Sc₃AlN₄ (scandium aluminum nitride) (space group C2/m), neutral aluminum-on-scandium antisite (site 1 of 2), 32-atom cell, μ_i = μ_i(pure element) by SevenNet-l3i5 (machine-learned potential) -> formation energy E_f 1.85 eV
MgTa₂O₆ (magnesium tantalum oxide) (space group P4₂/mnm), neutral magnesium-site vacancy, 36-atom cell, μ_i = μ_i(pure element) by SevenNet-0 (machine-learned potential) -> formation energy E_f 8.34 eV
TiTaSi₄ (titanium tantalum silicide) (space group F222), neutral silicon-on-tantalum antisite, 48-atom cell, μ_i = μ_i(pure element) by SevenNet-l3i5 (machine-learned potential) -> formation energy E_f 3.09 eV
Sn3Si4Ge7 (space group I-4m2), neutral Sn vacancy (site 2 of 2), 28-atom cell, from the pure elements by LDA (remark: doubtful: it includes the strain energy of another functional's geometry) -> formation energy E_f 3.17 eV
B₃P₂As (space group I4̄m2), neutral boron-site vacancy (next to 2 As and 2 P), 30-atom cell, μ_i = μ_i(pure element) by SevenNet-0 (machine-learned potential) -> formation energy E_f 1.13 eV
NbSSe (space group P3m1), neutral Cu interstitial, 36-atom cell, from the pure elements by MACE-MPA-0 (machine-learned potential) (remark: doubtful: it includes the strain energy of another functional's geometry) -> formation energy E_f -0.37 eV
HfZr₃S₂Se₆ (space group Pm), neutral selenium-site vacancy (site 1 of 6), 24-atom cell, μ_i = μ_i(pure element) by SevenNet-0+D3(BJ) (machine-learned potential) -> formation energy E_f 2.86 eV
Ag-Au compound AgAu₇ (space group Fm3̄m), neutral silver-site vacancy, 32-atom supercell, Ag-rich conditions by r²SCAN -> formation energy E_f 0.63 eV
SnSSe (space group Imma), neutral Sn-on-Se antisite, 24-atom cell, from the pure elements by GGA-PBEsol -> formation energy E_f 0.88 eV
InGa3N4 (space group P3m1), neutral N vacancy (site 3 of 4), 32-atom cell, from the pure elements by GGA-PBEsol -> formation energy E_f 2.93 eV
Ge₂BiSbTe₅ (space group Cm), neutral interstitial fluorine atom, 36-atom cell, μ_i = μ_i(pure element) by LDA (remark: doubtful: it includes the strain energy of another functional's geometry) -> formation energy E_f -1.49 eV
LiMg2Pt (space group R-3m), neutral Mg-on-Li antisite, under +2% of biaxial strain in the (111) plane, 32-atom cell, from the pure elements by r²SCAN+rVV10 (remark: doubtful: it includes the strain energy of another functional's geometry) -> formation energy E_f 0.23 eV
W4SeTe7 (space group P3m1), neutral Se-on-Te antisite (site 6 of 7), 36-atom cell, from the pure elements by rVV10 -> formation energy E_f -0.66 eV
Mo₄GaSe₄S₄ (space group Cm), neutral gallium self-interstitial, 26-atom cell, μ_i = μ_i(pure element) by PET-OMat-S (machine-learned potential) -> formation energy E_f 2.12 eV
Ta₃Nb₄VN₈ (tantalum niobium vanadium nitride) (space group Cm), neutral niobium-site vacancy (site 3 of 4), 32-atom cell, μ_i = μ_i(pure element) by SevenNet-0 (machine-learned potential) -> formation energy E_f 1.77 eV
AlGa2P3 (space group I-4m2), neutral Al vacancy, 30-atom cell, from the pure elements by SevenNet-0 (machine-learned potential) -> formation energy E_f 3.41 eV